DFT results

We ran GGA-PBEsol on neutral Zr on the Ba site (ZrBa) in Ba₂ZrHfO₆ (P4/mmm) (calculated in a cell of 30 atoms) (remark: doubtful: the moment doesn't fit the electron count, so bands are partly filled on this k-mesh) and found that its net μ_spin per cell is 1.7 μ_B and its maximum local spin moment is 0.797 μ_B.
We ran GGA-PBEsol on a substitutional Nb impurity at the Mo site (NbMo) (site 2 of 4) in Mo₄S₃Se₅ (P3m1) (1 of 12 replaced) (remark: doubtful) and found that its net μ_spin per cell is 0.000 μ_B and its maximum local spin moment is 0.000 μ_B.
We ran DFT-LDA on a neutral Na vacancy (VNa) in Na₂Sb₄O₁₁ (R3̄c) (calculated in a cell of 34 atoms) and found that its net μ_spin per cell is 0.996 μ_B and its maximum local spin moment is 0.144 μ_B.
When Bi substituting for Te in Cd2SeTe (P3m1) (1 in 9) is calculated with GGA-PBE (remark: doubtful), the net μ_spin per cell is 0.005 μ_B and the maximum local spin moment is 0.000 μ_B.
When a substitutional Hf impurity at the Nb site (HfNb) (site 1 of 2) in TaNb₂BiO₁₀ (Amm2) (1 of 4 replaced) is calculated with GGA-PBE, the net μ_spin per cell is 1 μ_B and the maximum local spin moment is 0.179 μ_B.
We ran MS2 on a substitutional Si impurity at the Al site (SiAl) in KAlGeO₄ (P31c) (x_Si = 25%) and found that its net μ_spin per cell is 1 μ_B and its maximum local spin moment is 0.180 μ_B.
We ran GGA-PBEsol on a neutral Mg vacancy (site 2 of 4) in Mg6O5S (P2/m) (24-atom cell) (remark: doubtful: the moment doesn't fit the electron count, so bands are partly filled on this k-mesh) and found that its net μ_spin per cell is 0.875 μ_B and its maximum local spin moment is 0.290 μ_B.
We ran HSE on neutral As on the Zn site (AsZn) (site 1 of 2) in CrZn₃As₂Cl₂ (Cmm2) (calculated in a cell of 32 atoms) and found that its net μ_spin per cell is 13 μ_B and its maximum local spin moment is 3.301 μ_B.